First-principles data

- (11-20)-oriented trigonal GaAlAsSb surface in P3m1, No. 156, thickness t = 6.3 Å: PBEsol surface energy 0.56 J/m²
- (11-20)-oriented rhombohedral Cd2Zn3S4Se surface in R3m, No. 160, thickness t = 8.0 Å: LDA (remark: doubtful: it includes the strain energy of another functional's geometry) surface energy 0.54 J/m²
- (100)-oriented orthorhombic Ga3NAs2 surface in Imm2, No. 44, thickness t = 3.7 Å: PBEsol surface energy 0.50 J/m²
- orthorhombic indium gallium antimonide (InGaSb2) in Pmn2_1, No. 31, (100) slab, thickness t = 6.7 Å: PBEsol surface energy 0.43 J/m²
- (100)-oriented monoclinic AlNO4 surface in P2_1, No. 4, thickness t = 11.6 Å: r²SCAN (remark: doubtful: it includes the strain energy of another functional's geometry) surface energy -0.45 J/m²
- rock-salt RbCl in Fm-3m, (001) surface, 19.6 Å film: LDA (remark: doubtful: it includes the strain energy of another functional's geometry) surface energy 0.18 J/m²
- (11-20)-oriented rhombohedral Hf2Zr2C3N surface in R-3m, No. 166, thickness t = 6.5 Å: r2SCAN+rVV10 (remark: doubtful: it includes the strain energy of another functional's geometry) surface energy 3.69 J/m²
- (001)-oriented orthorhombic Cd3SSe2 surface in Immm, No. 71, thickness t = 5.9 Å: LDA (remark: doubtful: it includes the strain energy of another functional's geometry) surface energy 0.73 J/m²
- tetragonal Bi2O2Se (bismuth oxyselenide) in I4/mmm, No. 139, (101) slab, thickness t = 7.5 Å: LDA surface energy 0.75 J/m²
- trigonal indium aluminum antimonide (InAlSb2) in P3m1, No. 156, (11-20) slab, thickness t = 4.5 Å: PBEsol surface energy 0.43 J/m²
- (010)-oriented orthorhombic WGeSi surface in Cmmm, No. 65, thickness t = 4.0 Å: PBE surface energy 1.79 J/m²
- Ta in Im-3m, (110) surface, 7.0 Å film: PBEsol surface energy 2.60 J/m² [experiment: Ta (Im-3m): mean surface energy = 2.5 J/m² (solid at melting point)]
- CoPd in R-3m, (11-20) surface, 8.0 Å film: PBEsol (remark: doubtful: it includes the strain energy of another functional's geometry) surface energy 2.06 J/m²
- (110)-oriented zinc-blende cadmium(II) selenide surface, thickness t = 10.7 Å: SevenNet-0+D3(BJ) (machine-learned potential) surface energy 0.46 J/m²
- (110)-oriented chalcopyrite copper aluminium ditelluride surface, thickness t = 8.5 Å: PET-OMat-S+D3(BJ) (machine-learned potential) surface energy 0.56 J/m²
- TaWN2 in P3m1, (11-20) surface, 7.6 Å film: PBEsol surface energy 1.49 J/m²
- tetragonal cerium gold antimonide (CeAuSb2) in P4/nmm, No. 129, (100) slab, thickness t = 8.8 Å: PET-OMat-S (machine-learned potential) surface energy 0.70 J/m²
- (110)-oriented tetragonal GeSiO4 surface in I4_1md, No. 109, thickness t = 8.6 Å: PBE+D3 (remark: doubtful: it includes the strain energy of another functional's geometry) surface energy 1.15 J/m²
- tetragonal RuNiAl2 intermetallic in P4/mmm, No. 123, (110) slab, thickness t = 10.5 Å: PBEsol surface energy 2.21 J/m²
- (001)-oriented rock-salt cadmium monoxide surface, thickness t = 7.0 Å: MACE-MPA-0 (machine-learned potential) surface energy 0.53 J/m² [experiment: CdO (Fm-3m): mean surface energy = 0.5 J/m² (rough surface enthalpy from heat of dissolution of powder, heat of solution calorimetry)]
- orthorhombic AuCuSn2 intermetallic in Imm2, No. 44, (010) slab, thickness t = 5.3 Å: PBE surface energy 0.85 J/m²
- orthorhombic titanium palladium aluminum arsenide (TiPdAlAs) in Pmn2_1, No. 31, (100) slab, thickness t = 3.6 Å: LDA (remark: doubtful: it includes the strain energy of another functional's geometry) surface energy 1.39 J/m²
- (11-20)-oriented trigonal In2AsSb surface in P3m1, No. 156, thickness t = 8.9 Å: PBEsol surface energy 0.38 J/m²
- PtNiGeSi in P21/m, (010) surface, 5.3 Å film: PET-OMat-S (machine-learned potential) surface energy 1.29 J/m²